| crystal | space group | system | method | remark | result |
|---|---|---|---|---|---|
| rutile GeO2 | P42/mnm | vacancy of O, net spin 0 μB at charge +2 and 1 μB at charge +1 | r2SCAN meta-GGA | one charge is never the lowest (negative U); from an extrapolated curve; such barriers missed their lab check, and real ones can be far lower | classical capture barrier from the configuration-coordinate curves (electron capture at charge +2) 0.02 eV; Marcus capture barrier (electron capture at charge +2) 0.03 eV; Marcus capture barrier (hole capture at charge +1) 0.06 eV |
| β-Si$_3$N$_4$(10$\bar{1}$0) slab capped with 4.5 NH$_2$/nm² and 4.5 NH/nm² | - | etch step (*N)3Si(NH2) + HCl(g) → (*N)2SiCl(NH2) + *NH (HCl breaking the Si-N back bond), 1.32 nm² surface cell | r2SCAN+rVV10 | - | length of the new Si-Cl bond in the product 2.15 Å; length of the new N-H bond in the product 1.02 Å |
| TaC(001)/m-HfO$_2$(001)/TaC(001) stack | - | O atom (bonded to 3 Hf at 2.11 to 2.25 Å and 1 Ta at 2.23 Å; 3.8 Å from the defect's centre; 2.2 Å into the monoclinic HfO2(001) from the electrode's outer plane) at an O vacancy (2.1 Å into the monoclinic HfO2(001) from the electrode's outer plane) in a stack | PBEsol ΔSCF on r2SCAN geometries | atoms' shifts narrowly missed their lab check; one small model of the interface; the stack has a lower, rebuilt form; atoms move off their sites | core-level O 1s binding-energy shift (relative to the same atom without the defect) 0.67 eV; initial-state part of the O 1s shift (relative to the same atom without the defect) 0.67 eV; final-state (screening) part of the O 1s shift (relative to the same atom without the defect) 0.00 eV |
| Cl* on O-precovered, Si-terminated tetragonal WSi$_2$(112) (2.4 O/nm²) | - | surface cell area 1.24 nm² | optB88-vdW//rev-vdW-DF2 | the same calculation in rev-vdW-DF2 missed its lab check on clean surfaces; the surface itself rearranges; the layer has a lower arrangement that the search missed | adsorption energy (negative if bound) -3.99 eV; change in adsorption energy from the clean surface (positive if weaker) -0.19 eV |
| thermal ALD of CuAl on Al/Cu-terminated η2-CuAl(001) (axes b < c < a) from [Cu(Me-amd)]2, then AlI3, then H2 | - | doses: 10 Pa for 2 s then 100 Pa for 10 s then 100 Pa for 10 s, with 5 s purges, Me-amd: N,N'-dimethylacetamidinate | a mean-field microkinetic model on rev-vdW-DF2 (worse than guessing on published processes) | this model missed its lab check; growth from the precursor alone may be false; the precursor already loosens a ligand as it lands; the model has no sink for the precursor's carbon, so any that stays limits growth; no growth of CuAl, with solid C favoured; that may be false, as this functional puts deposition too far uphill; a gap in growth may be false, as a full layer can jam in the model | net Al growth per cycle (300 °C) 0.00 atoms/nm²; net Cu growth per cycle (300 °C) 0.092 atoms/nm² |
| thermal ALD cycle MoO$_2$Br$_2$ → purge → SiH$_4$ → purge for Mo$_5$Si$_3$ on the Si-terminated (110) surface of Mo$_5$Si$_3$ | - | doses: 10 Pa for 2 s then 100 Pa for 10 s, with 5 s purges | a mean-field microkinetic model on optB88-vdW//rev-vdW-DF2 (worse than guessing on published processes) | this model missed its lab check; some by-products' volatility is assumed; saturation is unsure, as dense layers rebuild the surface; no growth of Mo5Si3, with solid SiO2 favoured; that may be false, as this functional puts deposition too far uphill | net Mo growth per cycle (400 °C) 0.00 atoms/nm²; net Si growth per cycle (400 °C) 0.00 atoms/nm² |
| an O vacancy holding one H in amorphous In-W oxide (In:W = 5:1) | - | - | r2SCAN meta-GGA | a learned potential made the glass; not checked against measurements; leaves out levels buried in the valence band; some of its traps are shallow in r2SCAN, and may ionise in a larger cell | standard deviation over sites of the filled Kohn-Sham defect level (charge -1) 0.34 eV |
| MgO | Fm-3m | Sc on Mg's site next to a vacancy of Mg, charge +2, spin 3/2, about C2v symmetry, nucleus: O with 5 Mg at 2.13 to 2.23 Å, with the most spin, mean of 2 alike | r2SCAN on HSE06 geometries | - | quadrupole coupling eQVzz/h of ¹⁷O -10.9 MHz; net spin on the atom (in its Voronoi cell) 0.612 electrons |
| otherwise bare GaN(10$\bar{1}$0) | - | reaction H* + H* → H2(g) (recombinative desorption) at two top atoms that face each other across a trough (Ga-H and N-H), 1.32 nm² surface cell | r2SCAN+rVV10 | - | zero-point correction to the activation barrier -0.12 eV; zero-point correction to the reaction energy (to the separated products) -0.23 eV |
| sinoite (Si$_2$N$_2$O) | - | $\mathrm{Cu_{Si}}$ center, spin state with total moment 2 μB for defect charge -1 and 1 μB for defect charge -2 | DD-r2SCAN + one-dimensional multiphonon theory with HSE06 coupling | other routes probably dominate; depends on where the coupling is taken; such values missed their lab check badly, and real capture can be far faster | direct multiphonon capture cross-section at 300 K (hole capture at charge -2) 4.1e-24 cm² |
| Nb$_2$N (niobium nitride) | P$\bar{3}$1m, trigonal | $\mathrm{Zn_{N}}$ center, most favorable crystallographically distinct site | optB86b-vdW on r2SCAN geometries | not checked against measurements | solution energy (against bulk Zn and N2) 6.49 eV |
| corundum (Al$_2$O$_3$) | - | $\mathrm{H_{i}}$-$\mathrm{Y_{Al}}$, charge +1, atom: Y with 7 O at 2.04 to 3.06 Å, part of the defect | r2SCAN meta-GGA | - | Bader charge of Y (ground state) 2.18 e |